First-principles data

Hg4SiGe3S4 (Cm) by GGA-PBEsol → density 7.415 g/cm³, mean distance to the nearest neighbour 2.588 Å, lattice constant b 6.823 Å, lattice constant c 7.332 Å, β of the conventional cell 90.69 °, mean distance from Ge to its 3 nearest neighbours 2.466 Å
Ba2Sn2Sb3 (P-1) by optB88-vdW → density of states within about 0.4 eV of the Fermi level 0.352 states/eV per atom